Simulation summary

When the (112̄0) facet of rhombohedral zinc gallium aluminum selenide (Zn₃GaAlSe₆) (R3) (terminated by Zn₂Se₂ (out of Zn₂Se₃) over GaAlSe₃, from the bulk band edges) is calculated with r2SCAN, the ionization energy is 6.0 eV. When Mg vacancy in Mg2InPN4 (Pmn21) is calculated with r2SCAN with HSE06 band edges, the ε(-1/-2) − Ev is 1.74 eV and the Ec − ε(-1/-2) is 1.47 eV. When rhombohedral H1 S2 Ta1 (R3m) is calculated with r2SCAN+rVV10, the monolayer electron affinity is 4.09 eV, the geometric thickness of one layer (without vdW radii) is 3.25 Å, the layer strain upon isolation from the bulk is 0.0 %, the stacking period per layer in the parent crystal is 6.33 Å and the nearest atom-pair distance across the interlayer gap is 3.63 Å. We ran r2SCAN with HSE06 band edges on a silicon-on-vanadium substitution in monoclinic O8 Sc1 Se2 V1 (P2₁/c) and found that its unpaired-spin count for q = +1 is 0.00, its unpaired-spin count for q = 0 is 1 and its unpaired-spin count for q = -1 is 0.00. When the (101) facet of tetragonal SrZrO₃ (terminated by a half layer of SrO over O) is calculated with r2SCAN, the outward displacement of the outermost O atoms relative to the slab centre is -0.32 Å and the outward displacement of the outermost Sr atoms relative to the slab centre is -0.03 Å. We ran r2SCAN with HSE06 band edges on an antimony-on-germanium substitution in cristobalite-type GeO₂ (P4₁2₁2) and found that its ε(+1/0) − Ev is 3.59 eV, its Ec − ε(+1/0) is 1.86 eV, its ε(0/-1) − Ev is 3.75 eV and its Ec − ε(0/-1) is 1.70 eV. We ran DD-RSH-CAM on a hydrogen interstitial defect in tetragonal mercury cadmium telluride (HgCd₃Te₄) (P4̄m2) (remark: further charges may be stable) and found that its ε(+1/-1) − Ev is 1.35 eV and its Ec − ε(+1/-1) is 0.09 eV. We ran r2SCAN with HSE06 band edges on a nitrogen-on-aluminum antisite in monoclinic yttrium aluminum nitride (YAl₃N₄) (Cm) (site 2a at 0.75 0 0.41) (remark: further charges may be stable) and found that its ε(+1/0) − Ev is 1.19 eV, its Ec − ε(+1/0) is 2.52 eV, its ε(0/-1) − Ev is 2.46 eV, its Ec − ε(0/-1) is 1.25 eV, its ε(-1/-2) − Ev is 2.55 eV and its Ec − ε(-1/-2) is 1.16 eV.